Task: estimate the r²SCAN+D3(BJ) result for C₃H₉ClSi (space group P2₁/m, monoclinic) (shear strain of +1.8% between the [001] and [010] directions).
Answer: average electron effective mass 0.54 m₀

Task: estimate the LDA+SOC result for the titanium tin sulfide TiSnS₄ (space group I4̄, tetragonal).
Answer: average electron effective mass 0.64 m₀

Q: What does rVV10 give for LaRb₂SbTe₃S (space group Pm, monoclinic) (remark: doubtful)?
A: The average electron effective mass is 0.24 m₀.

Task: estimate the DFT (LDA) result for AgLuOSe (space group P4/nmm, tetragonal).
Answer: average electron effective mass 0.15 m₀

Task: estimate the HISS result for PbGa2Se2Te2 (space group Cccm).
Answer: average electron effective mass 0.26 m₀

Task: estimate the r²SCAN+D3(BJ) result for hcp Ar (space group P63/mmc).
Answer: average electron effective mass 0.57 m₀
Measurements on Ar (solid, Fm-3m) find an electron mass of 0.45 m_e (from Wannier series of methyl iodide impurity, impurity absorption spectra).

Q: What does r²SCAN+D3(BJ) give for GaB₃N₄ (space group Imm2, orthorhombic) (P = 2 GPa)?
A: The average electron effective mass is 0.52 m₀.

Task: estimate the DFT (LDA) result for ordered H₃In₀.₅Ga₀.₅NF₃ (space group Cm, monoclinic) ((001)-plane biaxial strain: +1%).
Answer: average electron effective mass 0.57 m₀

Task: estimate the DFT-PBEsol result for ordered K₀.₅Na₀.₅SrCl₃ (space group R3, rhombohedral) (uniaxially strained by +0.75% along [112̄0]).
Answer: average electron effective mass 0.43 m₀

Task: estimate the AM05 result for Ca4Bi2O (space group I4/mmm) (+1.5% biaxial strain in the (100) plane).
Answer: average electron effective mass 0.20 m₀

Task: estimate the rMS-RPBEl result for Al₆Ba₄O₁₂Te (space group I4̄3m, cubic) (in the unit cell of Sr₄Al₆O₁₂Te).
Answer: average electron effective mass 0.40 m₀

Task: estimate the DFT-r2SCAN result for Cd₆Zn₃BeS₂Te₈ (space group P1, triclinic).
Answer: average electron effective mass 0.12 m₀